NaCu3Os4O12 (Im-3, #204) | r2SCAN+U | elastic shear modulus 89.5 GPa | Young's modulus 239 GPa
Sr2Co2ScN3 (P2/m, #10) | r2SCAN | heat of formation -0.89 eV per atom
Cr5O9 (C2/c, #15) | r2SCAN+U | density 4.96 g cm⁻³ | decomposition energy (negative if stable) 24 meV per atom | electronic DOS g(EF) 0.27 per eV per atom
Cu3Zn3In (P21/m, #11) | r2SCAN | volume 14.5 Å3/atom
Ru6Si (Cmcm, #63) | r2SCAN | density 11.40 g cm⁻³ | decomposition energy (negative if stable) 29 meV per atom | crystal binding energy relative to isolated atoms 6.22 eV per atom | electronic DOS g(EF) 0.61 per eV per atom
MgWMo2Se6 (P-1) | r2SCAN+rVV10 (remark: the magnetic order is undecided) | site magnetic moment (max.) 0.18 μ_B | magnetization 0.01 T | abs((N_↑ − N_↓)/(N_↑ + N_↓)) at EF 63 % | ferromagnetic stabilization energy relative to the lowest competing magnetic order 0.0 meV per magnetic atom
GeBO3 (C2, #5) | r2SCAN | heat of formation -1.99 eV per atom
lutetium cobalt oxide (LuCoO3) (P63cm, #185) | r2SCAN+U | density 8.00 g cm⁻³ | decomposition energy (negative if stable) 78 meV per atom | electronic DOS g(EF) 0.03 per eV per atom